Ga$_3$NiLa$_4$ in Pmm2 by PET-OMat-S (machine-learned potential) → frequency of the lowest Γ-point optical mode (negative values denote imaginary frequencies) 23.70 1/cm